Calculated properties

| Formula | Symmetry | Method | Computed bandgap [eV] |
|---|---|---|---|
| TiPdIn intermetallic | #63 | HSE06 | 0.0 |